Simulation summary

We ran r²SCAN+U on the (010) surface of Ni3Mo2O8(SeO3) [P-1] (Ni3O8 termination above 2 Mo) and found that its perpendicular relaxation of the outermost nickel atoms away from the slab's central plane is -0.03 Å.
When diffusion of interstitial iron in AlAs [F-43m] (zinc-blende, neutral charge state, unpaired electrons: 2) is calculated with r2SCAN, the E_mig for 3D diffusion is 0.70 eV.
We ran r2SCAN on a randomly substituted solid solution of InTaxNb1−xO4 (x = 0.35) [P2/c] and found that its avg. NN spacing (Ta–O) is 2.00 Å and its avg. NN spacing (Nb–O) is 2.01 Å.
We ran HSE06 on diffusion of interstitial carbon in CdTe [F-43m] (zinc-blende, neutral charge state, unpaired electrons: 2) (remark: If the spin changes on the way, to 0 unpaired electrons, the barrier in r2SCAN could be as low as 0.78 eV; If the spin changes on the way, to 0 unpaired electrons, the barrier in HSE06 could be as low as 0.80 eV) and found that its E_mig for 3D diffusion is 1.00 eV.